Within hybrid DFT (HSE06), Si hopping between interstitial positions in cubic yttria (path: the lowest for long-range travel, charge 0) (remark: a rival form or path lies close; not checked against measurements) is found to have a migration volume (positive if pressure raises the barrier) of 1.3 Å³, a biaxial strain sensitivity of the activation energy for migration, (001) plane, tension positive, signed minimum over orientations of -82 meV/%, a rate of change of the diffusion barrier with equibiaxial tensile strain in the (001) plane, highest value over orientations of 54 meV/%, a (∂E$_m$/∂ε)_min over orientations, uniaxial stress along [110], tension positive of -61 meV/% and a max. dE_m/dε over orientations (uniaxial stress ∥ [110], tensile ε > 0) of 52 meV/%.
Within DFT (r2SCAN), Ru migration by the interstitial mechanism in ZrSiO4 (space group I41/amd) (path: the lowest for long-range travel, charge +1) (remark: a change of spin could lower the barrier; a rival form or path lies close; not checked against measurements) is found to have a migration volume (positive if pressure raises the barrier) of 2.4 Å³.
Migration of the Zn$_{Al}$–Va$_{Al}$ pair in theta-aluminum oxide (path: the lowest for long-range travel along one line, charge -4) was studied in DFT (PBEsol) (remark: the pair may not be bound; a rival form or path lies close; not checked against measurements), where its migration volume (positive if pressure raises the barrier) equals 11.3 Å³, its strain derivative of the migration barrier for biaxial strain in the (001) plane (tensile positive) equals -247 meV/% and its strain coefficient of the migration energy under uniaxial tension along [100] equals 52 meV/%.
Within DFT (PBEsol), Br hopping between interstitial positions in tetragonal germania (path: the lowest for long-range travel, charge -1) (remark: a rival form or path lies close; not checked against measurements) is found to have a migration volume (positive if pressure raises the barrier) of 1.4 Å³, a strain derivative of the migration barrier for biaxial strain in the (001) plane (tensile positive) of -129 meV/%, a (∂E$_m$/∂ε)_min over orientations, uniaxial stress along [100], tension positive of -37 meV/% and a max. dE_m/dε over orientations (uniaxial stress ∥ [100], tensile ε > 0) of -27 meV/%.
Migration of the Se$_{As}$–Va$_{As}$ pair in gallium(III) arsenide (path: the lowest for long-range travel, charge -2) was studied in DFT (PBEsol) (remark: a rival form or path lies close; the same calculation in r2SCAN missed its lab check), where its migration volume (positive if pressure raises the barrier) equals -9.7 Å³, its biaxial strain sensitivity of the activation energy for migration, (001) plane, tension positive, signed minimum over orientations equals -35 meV/%, its rate of change of the diffusion barrier with equibiaxial tensile strain in the (001) plane, highest value over orientations equals 120 meV/%, its (∂E$_m$/∂ε)_min over orientations, uniaxial stress along [110], tension positive equals -92 meV/% and its max. dE_m/dε over orientations (uniaxial stress ∥ [110], tensile ε > 0) equals 142 meV/%.
He hopping between interstitial positions in nickel (path: the lowest for long-range travel) was studied in DFT (PBEsol) (remark: the same calculation in RPBE missed its lab check), where its migration volume (positive if pressure raises the barrier) equals -0.2 Å³, its biaxial strain sensitivity of the activation energy for migration, (111) plane, tension positive, signed minimum over orientations equals -7 meV/%, its rate of change of the diffusion barrier with equibiaxial tensile strain in the (111) plane, highest value over orientations equals 13 meV/%, its (∂E$_m$/∂ε)_min over orientations, uniaxial stress along [100], tension positive equals -1 meV/% and its max. dE_m/dε over orientations (uniaxial stress ∥ [100], tensile ε > 0) equals 4 meV/%.
Migration of the S$_{O}$–Va$_{O}$ pair in wurtzite beryllia (space group P6$_3$mc, #186) (path: the lowest for long-range travel within one plane, charge +2) was studied in DFT (r2SCAN) (remark: a rival form or path lies close; not checked against measurements), where its migration volume (positive if pressure raises the barrier) equals 1.1 Å³, its strain derivative of the migration barrier for biaxial strain in the (001) plane (tensile positive) equals 41 meV/%, its (∂E$_m$/∂ε)_min over orientations, uniaxial stress along [100], tension positive equals -41 meV/% and its max. dE_m/dε over orientations (uniaxial stress ∥ [100], tensile ε > 0) equals 110 meV/%.
Within DFT (r2SCAN), Ge hopping between interstitial positions in monoclinic zirconium dioxide (space group P2$_1$/c, #14) (path: the lowest for long-range travel within one plane, charge 0) (remark: a rival form or path lies close; not checked against measurements) is found to have a migration volume (positive if pressure raises the barrier) of 12.6 Å³, a strain derivative of the migration barrier for biaxial strain in the (001) plane (tensile positive) of 185 meV/% and a strain coefficient of the migration energy under uniaxial tension along [100] of -16 meV/%.
Within DFT (PBEsol), Pt migration by the vacancy mechanism in W (space group Im-3m) (path: the lowest for long-range travel, on W's site, paired with a vacancy of W) (remark: this method missed its lab check) is found to have a migration volume (positive if pressure raises the barrier) of 1.0 Å³, a biaxial strain sensitivity of the activation energy for migration, (110) plane, tension positive, signed minimum over orientations of -78 meV/%, a rate of change of the diffusion barrier with equibiaxial tensile strain in the (110) plane, highest value over orientations of 49 meV/%, a (∂E$_m$/∂ε)_min over orientations, uniaxial stress along [100], tension positive of -15 meV/% and a max. dE_m/dε over orientations (uniaxial stress ∥ [100], tensile ε > 0) of 4 meV/%.
Sb hopping between interstitial positions in sinoite (disilicon dinitride oxide) (path: the lowest for long-range travel along one line, charge -1) was studied in DD-r2SCAN (remark: a rival form or path lies close; not checked against measurements), where its migration volume (positive if pressure raises the barrier) equals 8.6 Å³, its strain derivative of the migration barrier for biaxial strain in the (001) plane (tensile positive) equals -134 meV/% and its strain coefficient of the migration energy under uniaxial tension along [100] equals 13 meV/%.
Migration of the Y$_{In}$–Va$_{In}$ pair in indium(III) phosphide (path: the lowest for long-range travel, charge -3) was studied in DFT (PBEsol) (remark: a rival form or path lies close; the same calculation in r2SCAN missed its lab check), where its migration volume (positive if pressure raises the barrier) equals -0.1 Å³, its biaxial strain sensitivity of the activation energy for migration, (001) plane, tension positive, signed minimum over orientations equals -42 meV/%, its rate of change of the diffusion barrier with equibiaxial tensile strain in the (001) plane, highest value over orientations equals 71 meV/%, its (∂E$_m$/∂ε)_min over orientations, uniaxial stress along [110], tension positive equals -28 meV/% and its max. dE_m/dε over orientations (uniaxial stress ∥ [110], tensile ε > 0) equals 71 meV/%.
Migration of the Al$_{Pt}$–Va$_{Pt}$ pair in platinum (path: the lowest for long-range travel) was studied in RPBE (remark: the same calculation in PBEsol missed its lab check), where its migration volume (positive if pressure raises the barrier) equals 2.5 Å³, its biaxial strain sensitivity of the activation energy for migration, (111) plane, tension positive, signed minimum over orientations equals -48 meV/%, its rate of change of the diffusion barrier with equibiaxial tensile strain in the (111) plane, highest value over orientations equals -17 meV/%, its (∂E$_m$/∂ε)_min over orientations, uniaxial stress along [100], tension positive equals -63 meV/% and its max. dE_m/dε over orientations (uniaxial stress ∥ [100], tensile ε > 0) equals 22 meV/%.